Task: estimate the DFT (r2SCAN) result for Pt₃Cu₂Ge in Cmmm (lattice fixed to that of Ni₃Cu₂Ge).
Answer: density of states N(E) averaged over approximately E_F ± 0.2 eV 0.238 states/eV per atom

Q: What does TM give for MnFePt2 in I-4m2?
A: The density of states N(E) averaged over approximately E_F ± 0.2 eV is 0.585 states/eV per atom, the average Fermi velocity is 3.791 10⁵ m/s, the spin polarization around the Fermi energy is 49.15 % and the maximum site-projected spin moment is 3.548 μ_B.

Task: estimate the hybrid DFT (HSE06) result for Ti₂MnB₂ in Cmmm.
Answer: density of states N(E) averaged over approximately E_F ± 0.2 eV 0.180 states/eV per atom

Task: estimate the DFT-PBEsol result for MgAuSb in F4̄3m (lattice fixed to that of MgPtSb).
Answer: density of states N(E) averaged over approximately E_F ± 0.2 eV 0.161 states/eV per atom, average Fermi velocity 6.647 10⁵ m/s, unscreened plasma energy averaged over polarisation directions 3.052 eV and ρ × λ (directional average) 38.61 10⁻¹⁶ Ω m²